Simulation summary

formula & symmetry & method & K$_{0}$ [GPa] \\
\hline
Ti$_{4}$CuZn$_{3}$ & P4/mmm & r2SCAN & 120 \\
NiSnTeO$_{6}$ & P$\bar{3}$1c & r²SCAN+U & 197 \\
Ba$_{2}$InReO$_{6}$ & Fm$\bar{3}$m & r2SCAN & 160 \\
LaRuGa2 & Pnma & r2SCAN & 104 \\